Simulation summary

Formula & Symmetry & Method & Energy of mixing ΔE$_{mix}$ (reference states: Ge$_{3}$N$_{4}$ and Sn$_{3}$N$_{4}$, both in space group Fd$\bar{3}$m) [meV/atom] & Poisson's ratio ν$_{H}$ in the Hill approximation & Theoretical Vickers hardness (H$_{v}$, empirical model) [GPa] & Speed of sound (longitudinal, polycrystalline) [km s⁻¹] & Aggregate shear-wave velocity V$_{S}$ [km s⁻¹] & Elastic Debye temperature θ$_{D}$ [K] \\
\hline
SnGe$_{2}$N$_{4}$ & Fd$\bar{3}$m & PET-MAD-S 1.6 (machine-learned potential) & 36.81 & 0.245 & 19.69 & 7.465 & 4.338 & 645.2 \\